1. Tl4Sc3PaTe8 (#166): r²SCAN+rVV10 Fermi-level DOS projected onto Te 5p orbitals (per eV per Te atom) 0.027